Computed values

Within HSE06, Ta6CrGa in Pm-3 is found to have a density of states within about 0.4 eV of the Fermi energy of 0.551 states/eV per atom, a spin polarisation near the Fermi level of -26.26 % and a maximum site-projected spin moment of 3.163 μ_B.
Within PBEsol, trigonal Fe6BSi2 in P31m is found to have a density of states within about 0.4 eV of the Fermi energy of 0.711 states/eV per atom, a spin polarisation near the Fermi level of -39.17 % and a maximum site-projected spin moment of 2.145 μ_B.